An O atom (bonded to 3 In; 3.10 Å from the defect) at an O vacancy holding one H (charge -1; as H on metal; the missing O was bonded to 3 In and 1 Zn; nearest metals In at 2.1 Å, Zn at 2.3 Å, In at 2.5 Å, In at 2.8 Å and Ga at 3.0 Å) in InGaZnO₄ with an amorphous structure was studied in LAK on r2SCAN geometries (remark: such values missed their lab check; a learned potential made the glass; it may ionize in a larger cell; metals trap two of the electrons, and in HSE06 such forms are almost never as stable as charge +1; includes a lasting rearrangement of the glass), where its C_Q(¹⁷O) equals 5.66 MHz.